Simulation summary

| Compound | System | Theory | Remark | Result |
|---|---|---|---|---|
| bare (0001)-oriented cobalt surface | C atom (bonded to 3 H and S) of intact adsorbed MeSH, surface concentration Γ = 1.19 nm⁻² | r2SCAN ΔSCF on r2SCAN+rVV10 geometries | its lab check passed, but had no case like this; at best metastable, as a reacted form is lower | EB(C 1s) (EF = 0, calibrated to one experimental line) 285.08 eV |
| bare CoSi2(111), ending in a Si-Co-Si trilayer | O atom (in C4CoO4; bonded to C; O-C 1.15 Å; one of 6 alike) of reacted Co2(CO)8 (split into 2 × C4CoO4 (on Co and Si)), coverage 0.91 per nm² | RPBE ΔSCF on r2SCAN+rVV10 geometries | not checked against measurements; other products may be lower | chemical shift ΔEb of the O 1s photoelectron line against its mean position for the different C-bonded O atoms in Co2(CO)8 vapour, on adding the substrate's work function before adsorption -1.99 eV |
| wurtzite GaN alloyed with Gd at 41.7% of the cation sites | σ = 0, monodomain, single SQS configuration, Ga28Gd20N48 | r2SCAN+rVV10 | - | clamped-ion e33 -0.85 C/m2; internal-relaxation part of the piezoelectric stress coefficient e33 2.52 C/m2; C33 at fixed internal atomic coordinates 311 GPa |
| a shorted capacitor of polar (Pca21) Hf0.5Zr0.5O2 (001) between W(110) electrodes | 8 cation planes thick, ordered alloy, at +2% biaxial strain, bcc W strained to fit the film, abrupt single-domain model, polarization counted from cubic fluorite, at the interface that the polarization points away from | r2SCAN+rVV10 | not checked against measurements | interfacial Zr–W contact density (Zr in the film, W in the electrode) 13.3 per nm²; shortest distance from a film zirconium atom to an electrode tungsten atom 2.93 Å; mean contact distance d(Zr_film–W_electrode) 3.41 Å |
| the gas-phase reaction W(OMe)6 → WH(OMe)5 + HCHO | - | transition-state theory on CCSD(T)//PBE0-D3(BJ) | not checked against measurements | log10[k∞(200 °C)/s⁻¹] -13.4; log10[k∞(300 °C)/s⁻¹] -8.7; log10[k∞(400 °C)/s⁻¹] -5.4 |
| gaseous Rh(EtCp) | name: (ethylcyclopentadienyl)rhodium | ωB97M-V//ωB97X-D3(BJ) | the singlet is spin-contaminated, so the true gap is probably about twice this | relative electronic energy of the singlet (triplet = 0) 0.25 eV |
| Si3N4(0001) (β phase, NH2: 6.0 nm⁻², NH: 6.0 nm⁻²) | Si atom (bonded to 2 H, and to N of the surface) of intact adsorbed SiH2, surface concentration Γ = 0.67 nm⁻² | r2SCAN ΔSCF on r2SCAN+rVV10 geometries | not checked against measurements | Si 2p3/2 XPS peak shift in binding energy, referenced to Si with 2 bonded H neighbours in SiH2 vapour -5.08 eV; Si 2p3/2 CLS in the initial-state approximation, relative to Si bonded to 2 H in an isolated SiH2 molecule -2.95 eV; Si 2p3/2 final-state shift (screening part only) vs. Si bonded to 2 H in SiH2(g) -2.13 eV |
| bare W(110) | ordered monolayer of the carboxylic acid C3H6O2 (R-COOH → RCOO* + ½ H2, R = ethyl), 4.72 molecules per nm², 1 per cell | r2SCAN+rVV10 on rev-vdW-DF2 geometries | not checked against measurements | monolayer formation energy per molecule from the uncoated substrate and the vapor (negative values favorable) -2.42 eV; Φ_bare 5.02 eV |